VO (P4/nmm), shear strain of +1.5% between the [100] and [001] directions; DFT-r2SCAN; lowest optical phonon at the zone centre (negative if imaginary): 127.2 cm⁻¹
LaPt2Cu2 (P4/mmm); HISS; calculated band gap: 0.00 eV
Ag₅Co (P4/mmm); PBEsol+SOC; net moment: 0.29 μB/atom
RhTa (P2₁/m); DFT-PBEsol; Poisson's ratio (Hill average): 0.344; longitudinal speed of sound in a polycrystal: 4.921 km/s; transverse speed of sound in a polycrystal: 2.397 km/s; elastic Debye temperature: 321.3 K
MgPd5 (P-62m), on the lattice of RuPd5; DFT-HSE06; density of states within about 0.2 eV of the Fermi level: 0.704 states/eV per atom
GaTi₄SiC₂ (P-6m2); PBEsol+DMFT; largest lasting moment of a d shell in the paramagnet: 0.088 μB; largest instantaneous moment of a d shell: 1.567 μB; mass enhancement of the quasiparticles: 1.102
Sc2HfIr2 (P-3m1), +0.75% uniaxial strain along [11-20]; DFT-PBEsol; density of states within about 0.2 eV of the Fermi level: 0.588 states/eV per atom; energy relative to the unstrained cell: 0.500 meV/atom; uniaxial stress, positive in tension: 1.090 GPa
Ga₂Na₆As₃P (Cm); DFT-r2SCAN; mean distance from the Ga site to its 4 nearest neighbours: 2.504 Å